Calculated properties

isolated V adatom on Cu(100)
functional: r2SCAN+rVV10
nearest-neighbour distance to Cu at the preferred adsorption site: 2.52 Å
elevation above the unadsorbed surface's outermost atom at the energetically lowest site: 1.76 Å
QTAIM (Bader) charge at the minimum-energy site: 0.70 e
size of the adatom's Hirshfeld spin moment at its lowest-energy binding site: 3.15 μ_B